First-principles data

Task: estimate the optB88-vdW result for AlPt6Y2 (C2/m).
Answer: density of states within about 0.2 eV of the Fermi level 0.442 states/eV per atom

Q: What does r2SCAN+D3(BJ) give for Ga2AlPAs2 (C2/m)?
A: The volume is 17.7 Å³/atom.

Task: estimate the MACE-MPA-0 (machine-learned potential) result for SnCuScS3 (Cmc21).
Answer: lowest optical phonon at the zone centre (negative if imaginary) 28.08 cm⁻¹

Task: estimate the LDA (VWN) result for L12 Rh3Nb.
Answer: density of states within about 0.4 eV of the Fermi level 0.636 states/eV per atom